Simulation summary

| crystal | symmetry | experiment | method | result |
|---|---|---|---|---|
| cubic silicon diphosphide | - | - | LDA | N(E) within ~0.4 eV of E_F 0.136 states/eV per atom |
| gamma-titanium aluminide | No. 123 | TiAl (γ, P4/mmm): shear modulus 70.1 GPa, Young's modulus 170 GPa (approximate value), Poisson's ratio 0.238 | PBEsol | N(E) within ~0.4 eV of E_F 0.879 states/eV per atom; G_H 72.98 GPa; Hill Young's modulus E_H 182.2 GPa; ω_max(Γ) of the simulation cell 333.3 1/cm; ν_H 0.248; longitudinal wave velocity of the polycrystalline aggregate 7.437 km s⁻¹ |